Calculated properties

| Formula | Space group | Case | Theory | Remark | Result |
|---|---|---|---|---|---|
| bare CoSi2(111), ending in a Si-Co-Si trilayer | - | surface Si atom (bonded to 3 Co and Si, and to N of the adsorbate; 0.1 Å above the adsorbate-free surface's top heavy atom; one of 2 alike) beside intact adsorbed ZrCp(NMe2)3, coverage 0.91 per nm² | r²SCAN on r²SCAN+rVV10 geometries | - | net Bader charge of the silicon atom in the ground state 0.94 e; QTAIM charge of Si in the presence of the core hole, including the hole's charge 0.07 e |
| AlN | - | Ge replacing N (Ge_N), charge +1, spin 1, about Cs symmetry, nucleus: N with 4 Al at 1.88 to 1.91 Å, 3.24 Å from the atom with the most spin | r²SCAN on HSE06 geometries | in a test radical the isotropic part was over 25% off the all-electron value | ¹⁴N Fermi contact hyperfine constant 5.17 MHz; ¹⁴N dipolar HFCC A_dip (A∥ = A_iso + 2A_dip) 1.38 MHz |
| tetragonal La3V2N6 | No. 139 | r2SCAN-relaxed structure | LAK + Boltzmann transport with a constant mean free path | the same calculation in r2SCAN missed its lab check; so anisotropic that a polycrystal's value can lie far from the mean | ordinary RH at 295 K (H ∥ a, low-field limit, negative if electron-like) -19.9 ×10⁻¹⁰ m³/C; low-field ordinary RH (295 K, H ∥ c) -7.23 ×10⁻¹⁰ m³/C; low-field ordinary Hall constant at 295 K, averaged over field directions (positive if hole-like) -15.7 ×10⁻¹⁰ m³/C |
| gaseous Ir(C5Me5) | - | name: (pentamethylcyclopentadienyl)iridium | PBE0-D3(BJ)//ωB97X-D3(BJ) | not checked against measurements | vertical detachment energy of the anion 0.95 eV |
| HN(CH3)2(ads) on Si-terminated TiSi2(111), C54 phase | - | - | detailed balance with unit sticking on rev-vdW-DF2 | this method missed its lab check on binding energies | log₁₀ of the desorption rate coefficient in s⁻¹ at 200 °C 7.3; log₁₀ of the desorption rate coefficient in s⁻¹ at 300 °C 8.9; log₁₀ of the desorption rate coefficient in s⁻¹ at 400 °C 9.9 |
| amorphous InGaZnO4 of low density (4.75 g/cm³) | - | O atom (neighbours Zn at 1.86 Å (which has 3 O), Zn at 1.93 Å (4 O), In at 2.05 Å (5 O)), defect-free, quenched sample 1 | HSE06 ΔSCF on r²SCAN geometries | not checked against measurements; a learned potential made the glass | O 1s core-level binding energy shift relative to the O average in the defect-free film -0.17 eV |
| reaction CoCp(CO)* → Co(Cp)* + CO* on Al/Co-terminated CoAl(110) | - | - | harmonic transition-state theory on rev-vdW-DF2 | this method missed its lab check on barriers | log10 of the forward rate constant in s⁻¹ at 200 °C 11.0; log10 of the forward rate constant in s⁻¹ at 300 °C 11.5; log10 of the forward rate constant in s⁻¹ at 400 °C 11.8; 300 °C reverse rate constant per site at unit coverages, log10(k/s⁻¹) 7.4 |
| wurtzite ZnO with 2.08% of the anions replaced by Se | - | relaxed lattice, Zn48O47Se simulation cell | r2SCAN | not checked against measurements | √(C33^D/ρ) 6.41 km s⁻¹ |
| HF* → F* + H* on F-precovered Mo(110) (10.7 F atoms/nm²) | - | supercell area of 1.12 nm² | harmonic transition-state theory on r²SCAN+rVV10//rev-vdW-DF2 | the same calculation in rev-vdW-DF2 missed its lab check on clean surfaces' barriers; the layer has a lower arrangement that the search missed; the layer rearranges into a higher form than its reference, and a lower one may exist; any barrier to entering the layer is left out | log10 of the reactive sticking coefficient at 300 °C, neglecting site blocking by the layer -0.4 |
| amorphous In-Ga-Zn-O (In:Ga:Zn = 1:3:2) | - | In atom (neighbours O at 2.01, 2.04, 2.06 and 2.12 Å; nearest metal Ga at 3.21 Å), quenched structure 1, no defects | r2SCAN | not checked against measurements; a learned potential made the glass | In 1s XPS binding energy shift (initial-state approximation) referenced to the mean of all In sites in the defect-free film 0.05 eV |
| exposed (100) plane of delta-phase ZnCl2 | - | reaction Zn* + 2 Cl* + HCOOH(g) → Zn vacancy + ZnCl(HCOO)(g) + HCl(g) at a top Zn atom (originally bonded to 4 Cl), 1.82 nm² supercell | rev-vdW-DF2//r²SCAN+rVV10 | r2SCAN+rVV10 missed its lab check on which materials etch | overall reaction energy, normalised to the number of atoms removed 2.71 eV |
| Li2AuGe | F-43m | r2SCAN structure | r²SCAN with spin–orbit coupling | - | ballistic conductance per unit area across the (001) plane 0.651 ×10¹⁵ S/m²; ballistic conductance per unit area across the (110) plane 0.659 ×10¹⁵ S/m²; ballistic conductance per unit area across the (111) plane 0.677 ×10¹⁵ S/m² |
| process H2O2 + Mo(O)2(OH)(OMo(O)2(OH)) → Mo(O)2(OH)2 + Mo(O)2(OH)(OOH) in the aqueous phase | - | pure water as a continuum only, non-dissociated solutes at 1 mol/L | ωB97M-V/SMD//B3LYP-D4 | checked against only a few measurements | Gibbs free energy change for the reaction at 25 °C 16.4 kJ/mol; Eel(products) − Eel(reactants) 22.4 kJ/mol |
| (10-10)-oriented β-Si3N4 whose initially bare surface has lost 2 N and gained 3 O at each of 2.3 sites per nm² | - | reaction 2 N(surface) + 3/2 O2(g) → 3 O(surface) + N2(g), 1.32 nm² supercell | rev-vdW-DF2//r²SCAN+rVV10 | not checked against measurements; a rebuilt layer, which a real surface needn't reach | mean reaction energy between zero coverage and this coverage -12.37 eV |
| β-phase ZrF4(100) | - | reaction ZrI3* + F* + SiI4(g) → ZrI4* + SiFI3(g) at a top Zr atom (originally bonded to 6 F), 1.54 nm² supercell | rev-vdW-DF2//r²SCAN+rVV10 | not checked against measurements | ΔE_uptake of the ligand 0.25 eV |
| reaction SiHOC(CH3)(CHC(CH3)(O))* → SiOC(CH3)(CHC(CH3)(O))* + H* on Ni/Si-terminated NiSi(010) (axes b < a < c) | - | - | harmonic transition-state theory on optB88-vdW//rev-vdW-DF2 | the same calculation in rev-vdW-DF2 missed its lab check on barriers | log10 of the forward rate constant in s⁻¹ at 200 °C 9.0; log10 of the forward rate constant in s⁻¹ at 300 °C 9.8; log10 of the forward rate constant in s⁻¹ at 400 °C 10.3; 300 °C reverse rate constant per site at unit coverages, log10(k/s⁻¹) 7.6 |
| clean W(110) | - | reaction [C2H3O2]* + Hf(OiPr)4 → OiPr* + [C2H3O2]Hf(OiPr)3* (Hf(OiPr)4 = tetraisopropoxohafnium) at a full inhibitor layer of acetic acid (bound by AcOH → C2H3O2* + ½ H2; 7.4 per nm²), less one molecule per cell,, 1.48 nm² slab cell, gas phase at 10 Pa | transition-state theory on r²SCAN+rVV10 | not checked against measurements; from a constrained structure, not a true saddle; the final products' energy is unknown; with estimated vibrations | log10 of the net turnover frequency in s⁻¹ at 150 °C, neglecting competing reactions -47.4; log10 of the net turnover frequency in s⁻¹ at 250 °C, neglecting competing reactions -39.5; log10 of the net turnover frequency in s⁻¹ at 350 °C, neglecting competing reactions -34.0 |
| free-standing ZrO2 slab (parent phase: tetragonal P42/nmc, orientation: (101), cation layers: 8) | - | Miller indices refer to a 3.6 × 3.6 × 5.2 Å cell, 4 O per 45 Å² cell on each surface replaced by 2 F each | PBEsol on r²SCAN+rVV10 geometries | not checked against measurements; it may have no barrier to the lower form; only metastable | surface energy (mean of both faces, relative to the crystal and free HF and H2O at 0 K) -0.86 J m-2; energy measured from bulk monoclinic (P21/c) and reservoirs of free HF and H2O at 0 K -74.5 meV per cation; total-energy change per oxygen atom of the bare film replaced by 2 F, with uptake of HF and release of H2O (exothermic if negative) -1.458 eV; magnitude of the vacuum-level step across the film 0.01 eV |
| gas-phase ion-pair formation e⁻ + InMe2(PH3) → InMe2⁻ + PH3⁺ + e⁻ | - | - | B2GP-PLYP-D3(BJ)//ωB97X-D3(BJ) | not checked against measurements | thermochemical threshold at 0 K 8.71 eV |
| gas-phase dissociation HfCl3(OMe)⁻ → HfCl2(OMe) + Cl⁻ | - | - | ωB97M-V//ωB97X-D3(BJ) | not checked against measurements | E_diss at 0 K 2.34 eV |
| Li2IrIn | F-43m | r2SCAN structure | r²SCAN + Boltzmann transport with a constant relaxation time | this method missed its lab check on Hall coefficients for a constant mean free path; the mean Hall coefficient's sign depends on the scattering that is assumed | ordinary RH at 295 K (low-field limit, negative if electron-like) 0.510 ×10⁻¹⁰ m³/C |
| protonolysis reaction BCl3(g) + (CH3)2NNH2(g) → BCl2NHN(CH3)2(g) + HCl(g) | - | - | ωB97M-V//ωB97X-D3(BJ) | - | ΔrH(298 K) -58.3 kJ/mol; ΔG of reaction at 100 °C and 1 bar -50.0 kJ/mol; ΔG of reaction at 200 °C and 1 bar -47.3 kJ/mol; ΔG of reaction at 300 °C and 1 bar -44.6 kJ/mol; ΔG of reaction at 400 °C and 1 bar -41.9 kJ/mol |
| the reaction AlH(CH3)2F* → AlH(CH3)2* + F* on Al-terminated Al3Ta(110) | - | - | RPBE//rev-vdW-DF2 | - | reaction barrier measured from the adsorbed reactant 0.80 eV |
| Si-O hydrolysis of Si(OH)3-OHf(OH)3(aq) by H2O (Hf silicate cluster) | - | +3 explicit H2O, pure H2O, associative | ωB97M-V/C-PCM//B3LYP-D4 | this method missed its lab check; the change with temperature is unreliable; the metal has fewer neighbors than in many solids, so may react far more easily than its film; the metal may hold too few waters; forms with a further bridge, which can be much lower, were left out | log10 of the Eyring rate constant per bond (s⁻¹) in pure water at 80 °C 0.8; log10 of the Eyring rate constant per bond (s⁻¹) in pure water at 160 °C 2.8 |